Computed values

| Crystal | Symmetry | System | Theory | Theoretical bandgap [eV] |
|---|---|---|---|---|
| K₂S₂O₅ | P2₁/m, no. 11 | -0.75% isotropic strain within the (001) plane | SCAN0 | 5.87 |
| Zn₂PBr | P-4m2, no. 115 | - | LDA | 1.55 |
| ordered In₀.₂₅Al₀.₇₅As | Amm2, no. 38 | - | HSE06 | 1.89 |
| BaPbSe₂ | P4/mmm, no. 123 | - | WC | 1.07 |